- Zr6As2S [C2/m, monoclinic]: r2SCAN reflectance (450 nm) 49 %, reflectance (550 nm) 52 %, reflectance (633 nm) 52 %, reflectance (650 nm) 52 %